* amorphous In-Ga-Zn oxide (In:Ga:Zn = 2:3:1), Ga atom (bonded to 4 O at 1.87 to 1.89 Å), defect-free, quenched sample 3: r²SCAN (remark: such values missed their lab check; a learned potential made the glass) quadrupole coupling C_Q of ⁷¹Ga 13.4 MHz, field-gradient asymmetry η 0.55
* amorphous In-Zn oxide (In:Zn = 1:3), O atom (bonded to 1 In and 3 Zn; 3.68 Å from the defect) at interstitial H (charge +1; as a hydroxyl; nearest metals Zn at 2.3 Å, Zn at 2.5 Å, In at 2.6 Å, In at 2.9 Å and Zn at 2.9 Å): r²SCAN (remark: such values missed their lab check; a learned potential made the glass; includes a lasting rearrangement of the glass) quadrupole coupling C_Q of ¹⁷O 3.52 MHz, field-gradient asymmetry η 0.81
* one-electron aqueous reduction converting [WO2F(OH)2(H2O)]⁻ into [WOF(OH)4]²⁻: ωB97M-V/SMD//B3LYP-D4 with no outer waters and a literature proton hydration energy (remark: this method missed its lab check; the method's mean absolute error on like measurements is 0.49 V) standard reduction potential vs SHE -1.15 V
* free-standing wz-AlN(0001) (bulk space group P6_3mc, thickness of 7 cation layers), 2×2 cell, 3 pairs of OH⁻ (+ face) and H⁺ (− face), 1 Al → Ga per 33 Å² cell, dopants in the outermost cation plane at the + face: PBEsol on r²SCAN+rVV10 geometries (remark: not checked against measurements; sensitive to the arrangement of H) change on doping in the vacuum-level step (polarization's positive face minus polarization's negative face) 0.02 eV
* (001) facet of monoclinic ZrO2 hydroxylated to 7.5 bridging OH sites per nm², band of the O-H stretch of OH bonded to two Zr (one mode per cell) at the reacting site before the step O-H* + SiMe3(NMe2) → O-SiMe3* + HNMe2, cell covering 1.1 square nanometres: r²SCAN+rVV10 mean length of the stretching bonds 0.961 Å, Cartesian force constant between the bond's two atoms (along the bond) 49.5 eV/Å²
* corundum (aluminium oxide), complex of a Hf atom occupying an Al lattice site and a vacancy on the O sublattice, charge +1, atom: Al with 5 O at 1.84 to 1.99 Å, 1.9 Å from the defect: HSE06 ΔSCF on r²SCAN geometries (remark: such values missed their lab check, which had only other elements) core-level Al 2p binding-energy shift (relative to the perfect crystal) -0.22 eV
* β-Si3N4(0001) covered with NH2 (6.0 nm⁻²) and NH (6.0 nm⁻²), band of the antisymmetric Si-C stretch of CH3 bonded to Si (mixed with the rock of CH3 bonded to Si; 2 modes per cell) at the reacting site after the step N-H* + SiMe3Cl → N-SiMe3* + HCl, cell covering 1.5 square nanometres: GGA-PBEsol (remark: not checked against measurements; the product may have lower forms; less sure, as it couples to atoms that were held; rough, from few k-points) infrared intensity (per cell, summed over both in-plane directions) 140 km/mol
* amorphous SiO2 with a surface OH concentration of 4.1 × 10¹⁴ cm⁻², etch step (*O)3Si(OH) + HF(g) + HF(g) → (*O)3SiF + HF(g) + H2O(g) (HF replacing OH, with a second HF as the proton's relay), site with one Si atom initially bonded to four O atoms (1.59, 1.61, 1.64, 1.65 Å), 1.45 nm² surface cell: r²SCAN+rVV10 (remark: this method missed its lab check on barriers; one patch of a glass that a learned potential made; one site of one small amorphous model; the surface is metastable, as it has a lower form) activation barrier (from the adsorbed state) 1.16 eV, transition-state energy (relative to the separated reactants) -0.31 eV, reverse barrier (from the adsorbed products) 0.69 eV, overall barrier (largest rise from any state to a later one, desorption included) 1.30 eV